First-principles data

V$_{3}$B$_{8}$ [Fmmm], (011) facet by r²SCAN => surface formation energy 2.84 J m⁻²
CdZnI$_{4}$ [I4$_{1}$cd], (211) facet by r2SCAN+rVV10 (remark: perhaps lowered by a distortion) => surface formation energy 0.27 J m⁻²
Rh$_{2}$Si [Fm-3m], (331) facet by r²SCAN => surface formation energy 2.03 J m⁻²
OsPt$_{7}$BeSi$_{3}$ [R3m], (02-21) facet by r²SCAN => surface formation energy 1.88 J m⁻²
LaSiSb [Cmcm], (131) surface by r²SCAN => surface formation energy 0.80 J m⁻²
lead iron tantalate [I4mm], (001) facet by r²SCAN => surface formation energy 0.81 J m⁻²
LuBi$_{3}$O$_{6}$ [Pc], (111) facet by r²SCAN => surface formation energy 0.59 J m⁻²
Mg$_{4}$B$_{6}$O$_{13}$ [I-43m], (321) facet by r²SCAN (remark: may be polar) => surface formation energy 1.58 J m⁻²
aluminum orthoborate [P2$_{1}$/c], (10-1) facet by r²SCAN => surface formation energy 1.36 J m⁻²
GeSiTe$_{2}$ [R3m], (10-14) facet by r²SCAN => surface formation energy 0.22 J m⁻²
BePtO$_{3}$ [R-3c], (10-11) facet by r²SCAN => surface formation energy 1.94 J m⁻²
Pd$_{2}$Cu$_{11}$Zn$_{7}$ [Pmmm], (021) facet by r²SCAN => surface formation energy 1.35 J m⁻²
Te$_{2}$Se [P2$_{1}$2$_{1}$2], (011) facet by r²SCAN => surface formation energy 0.08 J m⁻²
hexagonal titanium diboride, (10-11) facet by r²SCAN => surface formation energy 3.24 J m⁻²
LaFe$_{6}$Pt$_{2}$TlSb$_{24}$ [R-3], (11-20) facet, NM calculation by r²SCAN (remark: may be polar) => surface formation energy 0.98 J m⁻²
Li$_{3}$La$_{5}$Ti$_{6}$Nb$_{2}$O$_{26}$ [P2], (001) facet by r²SCAN => surface formation energy 0.70 J m⁻²
Ge$_{2}$Sb$_{2}$S$_{7}$ [Fdd2], (100) facet by r²SCAN => surface formation energy 0.18 J m⁻²
(SF3)(BF4) [P-3], (10-10) surface by r2SCAN+rVV10 => surface formation energy 0.05 J m⁻²
Ca$_{5}$Ga$_{2}$Sb$_{6}$ [Pbam], (041) facet by r²SCAN => surface formation energy 0.57 J m⁻²
Zn$_{2}$HfTiN$_{4}$ [Pc], (11-1) facet by r²SCAN => surface formation energy 1.86 J m⁻²
lead fluorosilicate [P4$_{2}$/mcm], (103) facet by r2SCAN+rVV10 => surface formation energy 0.49 J m⁻²
ScAlN$_{2}$ [Pna2$_{1}$], (120) facet by r²SCAN => surface formation energy 1.91 J m⁻²
InAs$_{2}$Se$_{6}$ [C2/c], (130) facet by r2SCAN+rVV10 => surface formation energy 0.22 J m⁻²
ZnGeAsP [Cc], (010) facet by r²SCAN => surface formation energy 0.78 J m⁻²
YMg$_{2}$Si$_{2}$ [P4/mmm], (110) facet by r²SCAN => surface formation energy 1.04 J m⁻²
CdZnAs$_{4}$ [Pc], (011) facet by r²SCAN => surface formation energy 0.51 J m⁻²
CuAu-ordered GaAlAs$_{2}$, (210) facet by r²SCAN => surface formation energy 0.99 J m⁻²
disilicon dinitride oxide [Pbcn], (100) facet by r²SCAN => surface formation energy 2.71 J m⁻²
Na$_{2}$SbBr$_{5}$ [C2], (31-1) facet by r2SCAN+rVV10 => surface formation energy 0.20 J m⁻²
CaCu$_{6}$O$_{8}$ [Fm-3m], (211) facet by r²SCAN => surface formation energy 0.87 J m⁻²
Ag$_{2}$Bi$_{2}$WO$_{7}$ [Cc], (11-1) facet by r2SCAN+rVV10 => surface formation energy 0.84 J m⁻²
Hf$_{3}$TaC$_{2}$N$_{2}$ [R-3m], (01-18) facet by r²SCAN => surface formation energy 1.76 J m⁻²